A neutral N-on-C antisite in Y8C3N in R-3m (24-atom cell, from the pure elements) was studied in LDA (remark: doubtful: it includes the strain energy of another functional's geometry), where its ΔE_f equals -3.12 eV. A neutral Cu interstitial in Ga2Al4P3Sb3 in Pm (48-atom cell) was studied in HSE06, where its calculated largest gap near E_F equals 0.618 eV and its calculated energy of the lowest unoccupied state relative to the highest occupied state equals 0.000 eV. Sn2WMo2S10 in Cm, monoclinic was studied in r²SCAN+D3(BJ), where its hole eff. mass (directional harmonic avg.) equals 0.372 m_e. Ti2RhC(11-20) in R-3m, rhombohedral (7.4 Å slab) was studied in HSE06, where its calculated energy gap equals 0.00 eV. An Ag_Al center in MnFe2Al in Fm-3m, cubic (1 in every 8 substituted) was studied in PBEsol+DMFT (remark: not the ground state), where its largest lasting magnetic moment of any d shell in the paramagnetic regime equals 2.935 μB and its largest instantaneous d-shell magnetic moment equals 3.251 μB. Te substituting for I (next to 5 Na and 1 Tl) in Na3TlI4 in Cmmm (12.5% Te) was studied in r2SCAN, where its total spin moment per cell equals 1 μB and its largest atomic spin magnetic moment equals 0.326 μB. A v_Sc^{×} center in Sc2TaRh9 in P4/mmm, tetragonal (pure-element reservoirs, 48-atom supercell) was studied in r2SCAN, where its ΔE_f equals 4.71 eV. Within PET-OMAD-S (machine-learned potential), NbPd6Au2 in Immm, orthorhombic is found to have an E_form of -0.31 eV/atom. A Sb_Ga center in chalcopyrite CuGaTe2 in I-42d, tetragonal (1 in every 10 substituted) was studied in PBEsol, where its ΔE_sub equals 1.69 eV. Within r2SCAN, a Cl_N^{×} center in MnN2Cl2 in C2/m, monoclinic (calculated in a cell of 35 atoms) (remark: not the ground state) is found to have a total spin moment per cell of 37 μB and a largest atomic spin magnetic moment of 4.574 μB. A Co_Ni center (site 3 of 3) in WNi7 in P-6m2, hexagonal (1 in every 21 substituted) was studied in r2SCAN, where its a-axis lattice constant equals 5.014 angstrom, its cell parameter along the c axis equals 4.052 angstrom, its avg. dopant–NN distance (12 neighbors) equals 2.492 angstrom and its change in average atomic volume equals -0.144 %. Within optB88-vdW, a Na_Sr center in cubic perovskite SrSiO3 (1 in every 8 substituted) is found to have a calculated largest gap near E_F of 3.251 eV and a calculated energy of the lowest unoccupied state relative to the highest occupied state of 0.000 eV. Within SOGGA, a Mn_Ir center in IrCoPt in I4mm, tetragonal (1 in every 18 substituted) is found to have a DOS within ~0.4 eV of E_F of 1.271 states/eV per atom, a spin polarization ratio near the Fermi energy of -0.13 % and a largest atomic spin magnetic moment of 3.268 μB. Within MVS, Ag2In2Sn in P4/mbm, tetragonal is found to have a calculated energy gap of 0.00 eV. Cs2Br2Cl3F in P3m1, trigonal was studied in SCAN+rVV10 (remark: doubtful: it includes the strain energy of another functional's geometry), where its energy of mixing ΔE_mix (reference states: CsBrF2 and CsBrCl2, both in space group P63/mmc) equals 13.77 meV atom⁻¹. Y2RhAl4Ge2(101) in I4/mmm, tetragonal (8.1 Å slab) was studied in r²SCAN+rVV10, where its surface energy equals 1.61 J/m².